Simulation summary

Crystal & Case & Theory & Remark & Zn 2p core-level binding energy shift relative to the Zn average in the defect-free film [eV] \\
\hline
InGaZnO4 in the amorphous state & Zn atom (with a share of the trapped electrons; neighbours O at 1.96, 2.03 and 2.05 Å; nearest metal In at 2.67 Å; 1.94 Å from the defect) at an O vacancy holding one H (charge -1; as H on metal; the missing O was bonded to 1 In, 1 Ga and 1 Zn; nearest metals In at 1.8 Å, Zn at 1.9 Å, Ga at 2.1 Å, In at 2.7 Å and In at 3.5 Å) & HSE06 ΔSCF on r²SCAN geometries & not checked against measurements; a learned potential made the glass; it may ionize in a larger cell; metals trap two of the electrons, and in HSE06 such forms are almost never as stable as charge +1; without the cell's charged background, about 0.2 eV higher per unit of positive charge & -0.34 \\